First-principles data

- bare Cu(111) vs. AlN(0001), surface Al atoms ¾ NH2-capped and ¼ NH3-capped, initial uptake of (cyclopentadienyl)tris(dimethylamido)hafnium with no inhibitor, precursor pressure of 10 Pa: transition-state theory on optB88-vdW//r2SCAN+rVV10 (no better than guessing on published processes) (remark: r2SCAN+rVV10 missed its lab check on sticking probabilities; first steps on ideal surfaces, not a film's selectivity; this approach missed its lab check on selectivity; uptake on AlN may be too high; uptake on Cu(111) may be too high) log10 of the ratio of the uptake rate on Cu(111) to that on AlN at 150 °C 22.3, log10 of the ratio of the uptake rate on Cu(111) to that on AlN at 250 °C 18.9, log10 of the ratio of the uptake rate on Cu(111) to that on AlN at 350 °C 16.2